crystal; space group; system; method; remark; result
brucite (H2MgO2); -; neutral V_Mg defect, 45-atom host supercell; r²SCAN; -; "net magnetic moment of the simulation cell (spin only) 2 μ_B; largest local magnetic moment (spin contribution) 0.221 μ_B"
InF3; R-3c; Sn substituting for In, 1 in 8; r²SCAN; doubtful; "net magnetic moment of the simulation cell (spin only) 0.476 μ_B; largest local magnetic moment (spin contribution) 0.189 μ_B"
orthorhombic CaMg14Mn; Amm2, orthorhombic; neutral C_i defect, 32-atom host supercell; r²SCAN; doubtful; net magnetic moment of the simulation cell (spin only) 7.644 μ_B
hexagonal Ga2TeSe; P-6m2, hexagonal; Bi_Te defect, 1 out of 8; PBE+D3(BJ); doubtful; "net magnetic moment of the simulation cell (spin only) 0.446 μ_B; largest local magnetic moment (spin contribution) 0.074 μ_B"
trigonal Cu2GaAlO4; P-3m1, trigonal; neutral Cu_Al defect, -1.2% biaxial strain in the (0001) plane, 32-atom supercell; PBEsol; doubtful: the moment doesn't fit the electron count, so bands are partly filled on this k-mesh; "net magnetic moment of the simulation cell (spin only) 1.685 μ_B; largest local magnetic moment (spin contribution) 0.710 μ_B"
ZnO; -; neutral V_Zn defect, 36-atom host supercell; PBE; doubtful: the moment doesn't fit the electron count, so bands are partly filled on this k-mesh; "net magnetic moment of the simulation cell (spin only) 1.662 μ_B; largest local magnetic moment (spin contribution) 0.201 μ_B"
SiGe3O8; C2; Al substituting for Si, 1 in 4; r²SCAN; -; "net magnetic moment of the simulation cell (spin only) 1 μ_B; largest local magnetic moment (spin contribution) 0.187 μ_B"
kesterite-type Cu2ZnSnS4; -; Nb_Sn defect, 1 out of 4; PBE; doubtful: the moment doesn't fit the electron count, so bands are partly filled on this k-mesh; "net magnetic moment of the simulation cell (spin only) 0.881 μ_B; largest local magnetic moment (spin contribution) 0.583 μ_B"
tetragonal Ti2Pt2GeSi; P-4m2, tetragonal; Ta_Ti defect (site 1 of 2), biaxial ε∥ = -0.75% on (001), 25% Ta; PBE; doubtful; "net magnetic moment of the simulation cell (spin only) 0.248 μ_B; largest local magnetic moment (spin contribution) 0.066 μ_B"
AlN; -; Ge_Al defect in a sheet, 1 out of 16; SCAN; doubtful: the k-mesh, or the interpolation on it, may be too coarse; "net magnetic moment of the simulation cell (spin only) 0.500 μ_B; largest local magnetic moment (spin contribution) 0.038 μ_B"
Sn3SSe5; -; Sb_Se defect (site 3 of 5) in a sheet, 1 out of 15; HSE06; doubtful; net magnetic moment of the simulation cell (spin only) 1 μ_B
rhombohedral Na2TiMoO6; R3, rhombohedral; Al_Ti defect, 1 out of 4; optB86b-vdW; doubtful; "net magnetic moment of the simulation cell (spin only) 0.333 μ_B; largest local magnetic moment (spin contribution) 0.027 μ_B"
orthorhombic MgCdZnO3; Imm2, orthorhombic; neutral V_Cd defect, 30-atom host supercell; LDA; -; "net magnetic moment of the simulation cell (spin only) 2 μ_B; largest local magnetic moment (spin contribution) 0.338 μ_B"
trigonal InGaSb2; P3m1, trigonal; neutral Sb_In defect, 36-atom host supercell; LDA; -; "net magnetic moment of the simulation cell (spin only) 0.000 μ_B; largest local magnetic moment (spin contribution) 0.000 μ_B"
CoCl2; -; Li_Co defect in a sheet, 14.3% Li doping; r²SCAN; -; "net magnetic moment of the simulation cell (spin only) 19 μ_B; largest local magnetic moment (spin contribution) 2.677 μ_B"
rhombohedral Al2PAs; R3m, rhombohedral; neutral V_Al defect (next to 1 As and 3 P), 28-atom host supercell; r²SCAN; -; "net magnetic moment of the simulation cell (spin only) 3.001 μ_B; largest local magnetic moment (spin contribution) 0.302 μ_B"